DFT results

r2SCAN run on cubic Fr2AgGaF6 [Fm-3m], Pb(Ga), 1 of 4 replaced (remark: doubtful: the moment doesn't fit the electron count, so bands are partly filled on this k-mesh) finished: net spin moment of the cell = 0.750 μB, largest spin moment on one atom = 0.104 μB
r2SCAN run on tetragonal In2S2Te [I4_1md], Sb(S), 1 of 12 replaced (remark: doubtful) finished: net spin moment of the cell = 0.333 μB, largest spin moment on one atom = 0.082 μB